{"formula": "Ti2GeAsTe2", "sg": "P-4m2", "xc": "r2SCAN+D3(BJ)", "lattice constant a [Å]": 3.646, "lattice constant c [Å]": 9.546, "density [g/cm³]": 6.523, "mean distance to the nearest neighbour [Å]": 2.713, "mean distance from Ge to its 8 nearest neighbours [Å]": 2.629}
{"formula": "BiNiHf", "sg": "F-43m", "xc": "DFT-PBEsol", "density of states within about 0.2 eV of the Fermi level [states/eV per atom]": 0.592, "mean Fermi velocity [10⁵ m/s]": 4.900}
{"formula": "In4P2AsSb", "sg": "I-4", "xc": "DFT-PBEsol", "shear modulus (Hill average) [GPa]": 27.18, "Young's modulus (Hill average) [GPa]": 70.26, "elastic constant C11 [GPa]": 80.56, "elastic constant C12 [GPa]": 44.32, "elastic constant C13 [GPa]": 44.76, "elastic constant C33 [GPa]": 79.33}
{"formula": "GeSi2", "sg": "I41/amd", "case": "+1.6% biaxial strain in the (001) plane", "xc": "HSEsol", "calculated band gap [eV]": 0.73}
{"formula": "PtLiCsF6", "sg": "P312", "xc": "PET-OMAD-S (machine-learned potential)", "remark": "without LO-TO splitting", "highest zone-center phonon frequency [cm⁻¹]": 574}
{"formula": "SnPdF6", "sg": "R-3", "xc": "DFT-PBEsol", "calculated band gap [eV]": 0.00}
{"formula": "TiO2-II", "sg": "Pbcn", "case": "+2.4% uniaxial strain along [010], other dimensions held", "xc": "PBEsol+U", "energy relative to the unstrained cell [meV/atom]": 5.620, "uniaxial stress, positive in tension [GPa]": 7.550}
{"formula": "Li2NaBrI2", "sg": "I4/mmm", "case": "at 2 GPa", "xc": "DFT-PBEsol", "volume [Å³ per atom]": 24.0}
{"formula": "Pd2Pt", "sg": "P-3m1", "xc": "r2SCAN+SOC", "volume [Å³ per atom]": 15.0}
{"formula": "AlGa3N3P", "sg": "P3m1", "xc": "PET-OMat-S (machine-learned potential)", "bulk modulus [GPa]": 128}
{"formula": "Pt2Ru", "sg": "I4/mmm", "xc": "DFT-r2SCAN", "density of states within about 0.2 eV of the Fermi level [states/eV per atom]": 1.319, "mean Fermi velocity [10⁵ m/s]": 4.175, "Drude plasma energy (mean over directions) [eV]": 7.464, "Drude plasma energy (in the basal plane) [eV]": 7.927, "Drude plasma energy (along c) [eV]": 6.439, "resistivity times mean free path, ρλ (mean over directions) [10⁻¹⁶ Ω m²]": 4.728}
{"formula": "beta-SeO2", "case": "-1.6% biaxial strain in the (001) plane", "xc": "G0W0+BSE", "binding energy of the lowest direct exciton [eV]": 1.126, "energy of the lowest bright exciton [eV]": 4.790, "refractive index at 589 nm with excitons": 2.130, "measured": "unstrained SeO2 (P42/mbc): refractive index 1.76 (at 589 nm)"}
{"formula": "Ga2Tl2S3Se", "sg": "Cm", "xc": "r2SCAN+rVV10", "density [g/cm³]": 5.827, "mean distance to the nearest neighbour [Å]": 2.467, "lattice constant a [Å]": 17.14, "lattice constant b [Å]": 3.774, "lattice constant c [Å]": 6.546, "β of the conventional cell [°]": 103.2}
{"formula": "Sn2Mn2InLi", "sg": "Imma", "xc": "rev-vdW-DF2", "net magnetic moment [μB per atom]": 1.09}
{"formula": "MoNbTaSi6", "sg": "P2", "xc": "DFT-r2SCAN", "electron-phonon coupling constant λ": 0.317, "electrons' mean free path at 300 K [nm]": 7.722}
{"formula": "In4GaAs4N", "sg": "Imm2", "xc": "DFT-PBEsol", "volume [Å³ per atom]": 24.0}
{"formula": "BiBaLi", "sg": "P63/mmc", "xc": "GW (G0W0@HSE06)", "calculated smallest direct gap [eV]": 1.384}
{"formula": "Al2CuKSe4", "sg": "I-4", "xc": "DFT-PBEsol", "hole mass (harmonic mean over directions) [m_e]": 1.380, "shear modulus (Hill average) [GPa]": 6.21, "Young's modulus (Hill average) [GPa]": 17.69, "elastic constant C11 [GPa]": 80.28, "elastic constant C12 [GPa]": 47.42}
{"formula": "Li6NO5I", "sg": "F-43m", "xc": "HSE06+BSE", "binding energy of the lowest direct exciton [eV]": 1.113, "energy of the lowest bright exciton [eV]": 5.069, "refractive index at 589 nm with excitons": 1.833}
{"formula": "MgSnP2", "sg": "I-42d", "case": "+3.6% uniaxial strain along [110]", "xc": "DD-RSH-CAM", "calculated band gap [eV]": 1.97}
{"formula": "ZnCo2Sc3", "sg": "P4/mmm", "xc": "PBEsol+DMFT", "largest lasting moment of a d shell in the paramagnet [μB]": 0.220, "largest instantaneous moment of a d shell [μB]": 1.429, "mass enhancement of the quasiparticles": 1.350}
{"formula": "ScRbTe2", "sg": "R-3m", "xc": "DD-PBE0", "calculated band gap [eV]": 1.56}
{"formula": "Zr8AlGa", "sg": "P4/m", "xc": "PET-OMat-S (machine-learned potential)", "lowest optical phonon at the zone centre (negative if imaginary) [cm⁻¹]": 75.38}
{"formula": "CuInLa2Si2", "sg": "P-6m2", "case": "on the lattice of La2AgCuSi2", "xc": "DFT-r2SCAN", "density of states within about 0.2 eV of the Fermi level [states/eV per atom]": 0.679, "Drude plasma energy (mean over directions) [eV]": 2.794, "Drude plasma energy (in the basal plane) [eV]": 3.101, "resistivity times mean free path, ρλ (mean over directions) [10⁻¹⁶ Ω m²]": 19.02, "resistivity times mean free path, ρλ (in the basal plane) [10⁻¹⁶ Ω m²]": 16.59}
{"formula": "PtPdGe2", "sg": "Pmn21", "xc": "PET-MAD-S 1.6 (machine-learned potential)", "transverse speed of sound in a polycrystal [km/s]": 2.173, "elastic Debye temperature [K]": 285.8}
{"formula": "ScAl3N4", "sg": "Amm2", "case": "-2.4% uniaxial strain along [010]", "xc": "DFT-r2SCAN", "energy relative to the unstrained cell [meV/atom]": 5.169, "uniaxial stress, positive in tension [GPa]": -6.083}
{"formula": "K3RbCl4F4", "sg": "Amm2", "xc": "r2SCAN+rVV10", "formation energy [eV per atom]": -2.07}
{"formula": "BaCs2Cl4", "sg": "I4/mmm", "xc": "DFT-r2SCAN", "density [g/cm³]": 2.908, "mean distance to the nearest neighbour [Å]": 3.085, "lattice constant a [Å]": 5.946, "lattice constant c [Å]": 17.61, "mean distance from the Ba site to its 6 nearest neighbours [Å]": 2.983, "measured": "BaCs2Cl4 (I-43d): density 3.75 g/cm³ (Eu-doped)"}
{"formula": "WMo8", "sg": "I4/mmm", "case": "+2.4% biaxial strain in the (100) plane", "xc": "BEEF-vdW", "density of states within about 0.2 eV of the Fermi level [states/eV per atom]": 0.643}
{"formula": "Mo2Ru4AgAl", "sg": "R-3m", "xc": "BEEF-vdW", "density of states within about 0.2 eV of the Fermi level [states/eV per atom]": 0.373}
{"formula": "monoclinic NO2", "sg": "P21/c", "case": "at 6 GPa", "xc": "rVV10", "calculated smallest direct gap [eV]": 2.266}
{"formula": "In4Rh3Ir", "sg": "Im-3m", "xc": "DFT-HSE06", "density of states within about 0.4 eV of the Fermi level [states/eV per atom]": 0.329, "highest zone-centre vibration of the computed cell [cm⁻¹]": 207.0, "energy of mixing from RhIn and IrIn in the Pm-3m structure [meV/atom]": -8.320}